DFT results

When InGaAlP3 (space group P3m1) is calculated with HSE06@PBE, the calculated bandgap is 1.9 eV. When ideal beta-cristobalite GeO2 is calculated with GW (G0W0 from PBEsol), the calculated bandgap is 6.1 eV. In experiments on GeO2 (rutile, P42/mnm), the band gap is 4.68 eV. We ran PBEsol on KAlSTe (space group Pmm2) (under an applied pressure of 1.5 GPa) and found that its calculated bandgap is 0.0 eV. When ordered Si0.5Ge0.5 (space group P3m1) (biaxially strained by +2% in the (0001) plane) is calculated with HSE06, the calculated bandgap is 0.8 eV. Experimentally, Si0.5Ge0.5 (alloy, amorphous) has an optical gap of 1.45 eV (film, hydrogenated a-Si,Ge:H, about 50 at.% Ge, glow discharge, Tauc plot). When Bi2Ga2Al2S9 (space group Pbam) is calculated with PBE+D3(BJ), the calculated bandgap is 1.2 eV. We ran PBE on ScMg2Se3F (space group P-6m2) (-3% biaxial strain in the (0001) plane) and found that its calculated bandgap is 1.3 eV. We ran HSEsol on YScTa2O8 (space group P2) (biaxially strained by -0.8% in the (001) plane) and found that its calculated bandgap is 5.7 eV. We ran r2SCAN on TiNiGeSi (space group Pmn21) and found that its calculated bandgap is 0.0 eV.